the aqueous oxidation of the Ge-Ge bond of GeF3-GeH3 (a cluster model of germanium) by HO2⁻ (3 further explicit waters, etchant at 1 mol/L, multistep oxidation) was studied in r2SCAN-D4/SMD//B3LYP-D4 (remark: this method missed its lab check), where its Gibbs free energy of the fifth intermediate (adduct) relative to the separated reactants at 25 °C equals 0.8 kJ mol⁻¹, its Gibbs energy of the sixth transition state relative to the separated reactants (Ge-O forms, Ge-Ge breaks and Ge-O breaks, 25 °C) equals 11.9 kJ/mol, its Gibbs energy of the sixth intermediate relative to the separated reactants (with the bond broken and nothing in its place, 25 °C) equals -56.0 kJ/mol, its Gibbs energy of the seventh transition state relative to the separated reactants (Ge-O forms, O-O breaks and H transfer, 25 °C) equals -28.1 kJ/mol and its product-complex free energy at 25 °C, referenced to the free reactants equals -431.4 kJ mol⁻¹.